Q: What does r2SCAN give for TaRuSi (Pnma, No. 62)?
A: The photon-energy span of the hyperbolic band is 0.00 eV, the CIELAB chroma is 2, the CIE L* is 78, the red–green coordinate a* is -1, the b* color value (+ yellow, − blue) is 2 and the lowest plasma energy ħω_p over all polarisations is 2.58 eV.

Q: What does DD-r2SCANH with spin-orbit coupling give for Sr2HfSnO6 (P21/m)?
A: The smallest vertical gap relative to the band gap Eg, both from DD-r2SCANH is 0.06 eV.

Q: What does r2SCAN+rVV10 give for RbMgBi (P4/nmm, No. 129)?
A: The D_calc is 5.02 g/cm3, the formation energy with respect to competing phases is -148 meV per atom and the energy of cohesion is 2.35 eV atom⁻¹.

Q: What does G₀W₀@r2SCAN (with r2SCAN's spin-orbit coupling added) give for BaAl₂TeI₆ (P1̄, No. 2)?
A: The calculated min. direct gap (G0W0, incl. SOC) is 4.86 eV and the calculated direct QP gap minus fundamental QP gap (G_0W_0, SOC included) is 0.05 eV.